DFT results

Within r²SCAN+U, the (1 1 0) surface plane of Cd2Mn3O8 (C2/m) (O-terminated, with O and Cd beneath) is found to have a filled surface states above valence top of 0.33 eV, an empty surface states below conduction bottom of 0.26 eV and a tensile surface stress averaged over directions of 1.2 N/m.